First-principles data

At the r2SCAN+rVV10//rev-vdW-DF2 level, CH3O adsorbed on Mo(110) precovered with 1.1 PhMe per nm² (1.75 nm² cell) (remark: the same calculation in rev-vdW-DF2 missed its lab check on clean surfaces; the clean surface's cell may differ in width) shows a weakening of adsorption relative to the clean surface (positive if weaker) of 0.07 eV.